Calculated properties

| formula | system | theory | remark | ¹⁷O quadrupolar coupling constant C_Q [MHz] |
|---|---|---|---|---|
| InGaZnO4 in the amorphous state | O atom (bonded to 1 In, 1 Ga and 2 Zn; 2.60 Å from the defect) at interstitial H (charge -1; as H on metal; nearest metals Ga at 1.6 Å, In at 2.5 Å, In at 2.8 Å, In at 3.1 Å and Ga at 3.2 Å) | HSE06 on r2SCAN geometries | such values missed their lab check; a learned potential made the glass; usually not the lowest form at this charge; the sign means little, as η is near 1 | -2.01 |